DFT results

alpha-quartz SiO2, iridium dopant on a silicon site, spin-polarized, total moment 3 μB at charge state 0 and 2 μB at charge state -1, not the lowest-energy structure but a metastable one at charge state -1 by r²SCAN (remark: such energies were too low in their lab check) -> vertical emission energy for radiative electron capture at charge state 0 1.92 eV, Franck-Condon photoionization energy for electron release from charge -1 3.94 eV, vertical emission energy for recombination of a valence band hole with the defect in charge state -1 2.67 eV, vertical hole photoionization energy of the defect in charge state 0 4.69 eV